formula	symmetry	system	method	remark	A_iso(¹¹⁵In) [MHz]	anisotropic ¹¹⁵In hyperfine interaction constant b (A∥ = a + 2b) [MHz]
bixbyite In2O3	Ia-3	Fe on In's site, charge 0, spin 5/2, on the In site with 6 O at a mean 2.19 Å, about C2 symmetry, nucleus: In with 6 O at 2.13 to 2.24 Å, 3.83 Å from the atom with the most spin, mean of 2 alike	r2SCAN on HSE06 geometries	the isotropic part lacks core polarization	5.95	0.73
IGZO	P2/m	Zn_{Ga}–N_{O} center, Ga and Zn ordered in rows, charge +1, spin 1/2, on the O site with 2 Ga and 2 Zn at a mean 1.99 Å, about Cs symmetry, nucleus: In with 6 O at 2.11 to 2.21 Å, 2.97 Å from the atom with the most spin	r2SCAN on HSE06 geometries	this charge is never the stable one; the isotropic part lacks core polarization	-44.0	-0.93